Task: estimate the rev-vdW-DF2 result for CO_ads → C_ads + O_ads on Mo(110) (O precoverage 10.7 nm⁻²) (1.12 nm² cell) (remark: this method missed its lab check on clean surfaces' barriers; the layer has a lower arrangement that the search missed; the layer rearranges into a higher form than its reference, and a lower one may exist).
Answer: activation barrier from the adsorbed reactant 1.06 eV, reverse activation barrier from the separately adsorbed products 2.54 eV and energy of the transition state less that on the clean surface, both relative to the gas 0.55 eV

Task: estimate the optB88-vdW//rev-vdW-DF2 result for the reaction RuO(Cp)* → RuO* + (Cp)* on Ru(10-11) (remark: the same calculation in rev-vdW-DF2 missed its lab check; DFT didn't follow the whole path).
Answer: activation barrier from the adsorbed reactant 0.71 eV

Task: estimate the rev-vdW-DF2 result for Cl–Si bond scission of SiCl* to Cl* + Si* over Rh(211) (remark: this method missed its lab check).
Answer: activation barrier from the adsorbed reactant 0.48 eV

Task: estimate the optB88-vdW//rev-vdW-DF2 result for the surface reaction COH_ads → OH_ads + C_ads on Si-terminated MoSi2(112) in the tetragonal phase (remark: the same calculation in rev-vdW-DF2 missed its lab check).
Answer: activation barrier from the adsorbed reactant 1.02 eV

Q: What does RPBE//rev-vdW-DF2 give for bond cleavage in MoONCl3* yielding MoONCl2* and Cl* on the Mo/N-terminated (001) facet of β-phase Mo2N?
A: The activation barrier from the adsorbed reactant is 0.33 eV.

Q: What does r2SCAN+rVV10//rev-vdW-DF2 give for the dissociation of adsorbed CH4 into adsorbed CH3 and H on Si/Ti-terminated C54 TiSi2(131) (a < b < c setting) (remark: the same calculation in rev-vdW-DF2 missed its lab check)?
A: The activation barrier from the adsorbed reactant is 1.01 eV and the energy of the transition state relative to the gas-phase reactant is 0.50 eV.

Q: What does rev-vdW-DF2 give for the ligand dissociation step CpAl(CH3CH(CH2)CH3) → Al(CH3CH(CH2)CH3) + Cp on CoAl(110) (Al/Co-terminated, all species adsorbed) (remark: this method missed its lab check; the program warned about an electronic state)?
A: The activation barrier from the adsorbed reactant is 0.41 eV.